α-cristobalite SiO2(101) with 4.9 single silanols per nm², band of the Si-O stretch of O bonded to Hf and Si (mixed with the Hf-O stretch of O bonded to Hf and Si; one mode per cell) at the reacting site after the step O-HfCl(OH)2* + H2O → O-Hf(OH)3* + HCl (earlier: HfCl4 binds at O-H and loses Cl as HCl, then H2O replaces the grafted group's Cl with OH, releasing HCl (twice)), 1.6 nm² cell by PBEsol (remark: not checked against measurements; the product may have lower forms) → IR intensity per cell from the dynamic dipole normal to the surface 320 km/mol